At the DD-RSH-CAM level, a Bi_Mo center in 2H-molybdenum disulfide in #194 (remark: a charge may not be stable; this method missed its lab check) shows a lowest stable charge of -2 e.
At the r2SCAN+rVV10 with HSE06 band edges level, a Be_W center in 2H-tungsten diselenide in #194 (remark: a lower state may be missing; a further charge may be stable) shows a lowest stable charge of -2 e.
According to r2SCAN with HSE06 band edges, a Gd_C center in 3C-silicon carbide in #216 (remark: a lower state may be missing; this method missed its lab check) has a lowest stable charge of 0.00 e.